Simulation summary

Task: estimate the r2SCAN+rVV10 result for the reaction MoCl5 → MoCl4* + Cl* (dissociative adsorption) on bare TiN(100) (1.16 nm² cell) (remark: its electronic state is in doubt).
Answer: net charge of the reacting Ti atom from Bader analysis of the transition state 1.79 e, net charge of the reacting Mo atom from Bader analysis of the transition state 1.38 e and net charge of the reacting Cl atom from Bader analysis of the transition state -0.67 e